Calculated properties

Formula & Symmetry & Theory & Remark & Enthalpy of formation [eV atom⁻¹] \\
\hline
Cd3SSe2 & I-4m2 & HSE06 & - & -0.77 \\
BaCuBi & P$\bar{6}$m2 & AM05 & - & -0.48 \\
HfAuGa & P$\bar{6}$m2 & HSE06 & doubtful: it relaxed to a cell whose proportions differ from the given one's by over 8% & -0.58 \\
YLaSi2 & Amm2 & BLYP & - & -0.64 \\
Cs3NbSe3Te & R3m & r2SCAN & - & -1.29 \\
OsAsSb & Pmn2$_{1}$ & vdW-DF-C09 & - & 0.00 \\
NiV$_{2}$O$_{6}$ & C2/m & optB86b-vdW & doubtful: it includes the strain energy of another functional's geometry & -2.11 \\
Lu$_{2}$VAsO$_{8}$ & I$\bar{4}$m2 & r2SCAN & - & -2.92 \\